Formula & Symmetry & System & Functional & Remark & Surface energy σ [J/m^2] \\
\hline
Sc4GeO8(110) slab & C2/m, monoclinic & 8.9 Å slab & PBEsol & - & 1.44 \\
Ba2Cu6P3(10-10) slab & P-62m, hexagonal & 13.3 Å slab & r2SCAN+SOC & doubtful: it includes the strain energy of another functional's geometry & 0.61 \\
Y6AuSe5(010) slab & C2/m, monoclinic & 12.1 Å slab & PBEsol & - & 1.04 \\
Ti4InSbN2 & P-6m2 & (11-20) surface, 4.7 Å film & r2SCAN & - & 1.52 \\